Computed values

When lithium in an interstitial position in alpha-Ga2O3 (space group R-3c, #167) (q = +1) is calculated with PBEsol, the separation between the lithium atom and each of its 6 nearest oxygen atoms is 2.02 Å, the Li–O stretching force constant for the 6 nearest O neighbors is 0.6 eV/Å², the separation between the lithium atom and each of its 2 nearest gallium atoms is 2.23 Å and the Li–Ga stretching force constant for the 2 nearest Ga neighbors is 5.6 eV/Å².

We ran HSE06 on a lithium dopant on a zinc site in zincite (ZnO) (q = -1) and found that its separation between the lithium atom and each of its 4 nearest oxygen atoms is 1.99 Å and its Li–O stretching force constant for the 4 nearest O neighbors is 1.1 eV/Å².

We ran r²SCAN on Li on Zn's site in ZnInGaO4 (space group R3m) (ordered model, charge -1) and found that its nearest-neighbor Li–O distance is 1.99 Å, its spring constant for stretching between lithium and the closest oxygen atom is 1.4 eV/Å², its 2nd to 4th shortest Li–O interatomic distance is 2.02 Å, its Li–O stretching force constant for the 2nd to 4th nearest O atoms is 1.0 eV/Å², its Li–O distance (5th nearest O atom) is 2.55 Å and its k_stretch(Li–O) for the 5th nearest O is -0.8 eV/Å².